[r2SCAN+rVV10] orthorhombic BiSnTe2 (space group Cmcm), tin-119 Mössbauer spectra: isomer shift against CaSnO3 or SnO2 (Sn) = 3.38 mm/s, quadrupole splitting (Sn) = 0.58 mm/s, field gradient Vzz (Sn) = -6.95 ×10²¹ V/m², field gradient's asymmetry (Sn) = 0.02
[r2SCAN+rVV10] tetragonal CaLa2InN (space group P4/mmm): volume = 26 Å³ per atom
[r2SCAN+SOC] hexagonal barium gallate (BaGa2O4) (space group P63): valence spin splitting = 0.00 meV, conduction spin splitting = 0.00 meV
[DFT (r2SCAN)] orthorhombic CaAg2Au (space group Cmcm): mean Bader charge (Ca) = 1.44 e, mean Bader charge (Ag) = -0.32 e, mean Bader charge (Au) = -0.81 e
[DFT (r2SCAN)] rhombohedral Na9ScMo6O24 (space group R-3): formation energy = -2.3 eV per atom
[DFT (r2SCAN)] monoclinic NaC2N3 (space group P21/c): formation energy = -0.2 eV per atom
[r2SCAN+rVV10 shifted to the HSE06 gap] Ba3SnS4 (space group Pmm2): refractive index at long wavelengths = 2.50, electronic permittivity = 6.26, refractive index at 589 nm = 2.59, birefringence at long wavelengths = 0.179, birefringence at 589 nm = 0.311, onset of direct absorption at 1 per μm = 1.30 eV
[DFT (r2SCAN)] monoclinic NiTiVS4 (space group Cm): magnetic moment = 0.0 μB per atom
[r2SCAN+rVV10] monoclinic Ba2CeUSe6 (space group P21/c): formation energy = -2.0 eV per atom
[DFT (r2SCAN)] tetragonal HfRh5As (space group P4/mmm): nearest neighbours (Rh–As) = 2.46 Å, nearest neighbours (Hf–Rh) = 2.78 Å, nearest neighbours (Rh–Rh) = 2.78 Å
[DFT (r2SCAN)] Mn2InCr3Se8 (space group R-3m): gap slope with pressure = -31.1 meV/GPa, calculated gap slope with log volume = 2.19 eV, calculated least direct gap slope with log volume = -1.19 eV, log moment slope with log volume = 0.28, hydrostatic bulk modulus = 70.2 GPa
[DFT (r2SCAN)] tetragonal PtZnGe (space group P4/nmm): electrons per atom (filled shells, Ge 4p) = 2.7, band centre from the Fermi level (filled shells, Ge 4p) = -4.19 eV